{"compound": "HgZn4Te5", "space_group": "I-4m2", "method": "Stillinger-Weber (force field)", "V/N [A^3/atom]": 29.4}